DFT results

Mg₅ZnTe₆ [#162] (uniaxial [0001] strain of +2%, laterally clamped) was studied in SG4 (remark: without LO-TO splitting), where its ω_max(Γ) equals 280 cm^-1. Within r²SCAN, Cd2Be3S2Te3 [R3m] (remark: without LO-TO splitting) is found to have an ω_max(Γ) of 517 cm^-1. Within rev-vdW-DF2, AlSiTe [#166] (under +1.5% shear between [1-100] and [0001]) (remark: without LO-TO splitting) is found to have an ω_max(Γ) of 472 cm^-1. Within r²SCAN, Sc₂C [#164] (remark: without LO-TO splitting) is found to have an ω_max(Γ) of 475 cm^-1. TaPt [P4/nmm] (+1.5% biaxial strain in the (100) plane) was studied in PET-OMat-S (machine-learned potential) (remark: without LO-TO splitting), where its ω_max(Γ) equals 184 cm^-1. NiCu₃Al₄ [#123] was studied in GGA-PBEsol (remark: without LO-TO splitting), where its ω_max(Γ) equals 366 cm^-1. Within HSE, MgZn₃S₂Te₂ [#5] (uniaxial strain ε = -0.8% along [100]) (remark: without LO-TO splitting) is found to have an ω_max(Γ) of 345 cm^-1. Sc₂SbAsO₆ [#160] (+1.6% (10-10) biaxial strain) was studied in r²SCAN (remark: without LO-TO splitting), where its ω_max(Γ) equals 752 cm^-1. TaPt₂ [#139] was studied in MACE-MPA-0 (machine-learned potential) (remark: without LO-TO splitting), where its ω_max(Γ) equals 168 cm^-1. SrAg₅In [#119] was studied in SevenNet-l3i5 (machine-learned potential) (remark: without LO-TO splitting), where its ω_max(Γ) equals 165 cm^-1. Within HSE, Li₂TlSbO₄ [#121] (remark: without LO-TO splitting) is found to have an ω_max(Γ) of 731 cm^-1. Within EAM (force field), TiAuAl [#187] (remark: doubtful: it relaxed to a cell whose proportions differ from the given one's by over 8%; without LO-TO splitting) is found to have an ω_max(Γ) of 243 cm^-1.